{"compound": "C2H4N4", "space_group": "Cc", "method": "TPSSh", "calculated direct band gap [eV]": 6.160}
{"compound": "BaPt3Si", "space_group": "P4/nmm, tetragonal", "method": "PBEsol+SOC", "electronic DOS in a window of about ±0.2 eV centered on the Fermi energy [states/eV per atom]": 0.268}